Simulation summary

ZnIr₇ in Fm3̄m, cubic by SevenNet-0 (machine-learned potential) => longitudinal sound velocity vl (polycrystalline) 4.318 km s⁻¹, vt (polycrystal) 1.758 km s⁻¹, Debye temperature ΘD from the average sound velocity 242.9 K
TaZrK₂N₆ in Fm3̄m, cubic by MACE-MPA-0 (machine-learned potential) => longitudinal sound velocity vl (polycrystalline) 5.620 km s⁻¹, vt (polycrystal) 2.828 km s⁻¹, Debye temperature ΘD from the average sound velocity 375.1 K